Computed values

r2SCAN meta-GGA predicts that a slab model of the (11-20) surface of BaPdP (≈8-Å-thick layer, indices in the ordered crystal's lattice basis) has a work function of 3.13 eV. HSE06 hybrid DFT predicts that a (010) film of Sc6Au5Ag (about 7 Å thick ({110} on the underlying cubic axes), with Cu for the outermost Au) (remark: doubtful) has a density of states within about 0.2 eV of the Fermi level of 0.705 states/eV per atom. optPBE-vdW predicts that the (10-10) face of Zr3O (R-3c) (4.8 Å thin film) has a calculated band gap of 0.00 eV. DFT-LDA gives Ir2CuPd (F222) a volume of 13.2 Å³ per atom. HSE06 hybrid DFT gives P substituting for Mg in LiNbO3-type MgTiO3 (R3c) (1 in 8) (remark: doubtful) a calculated widest gap near the Fermi level of 2.319 eV. In the lab, undoped MgTiO3 (geikielite, R-3) shows a band gap of 3.7 eV. HSE06 hybrid DFT gives MnRh5Se8 (I-4m2) (remark: doubtful) a largest spin moment on one atom of 4.172 μB. HSE06 hybrid DFT predicts that the Al_Si defect (site 2 of 2) in CaZrIr4Si4 (P4/mmm) (substituted fraction x = 1/16) (remark: doubtful: it includes the strain energy of another functional's geometry) has a substitution energy of 0.58 eV. r2SCAN+SOC predicts that the neutral Hf_i defect in Hf6Ir5Rh (P-1) (supercell size: 24 atoms, reference: pure elements) (remark: doubtful: it includes the strain energy of another functional's geometry) has a formation energy of 5.50 eV.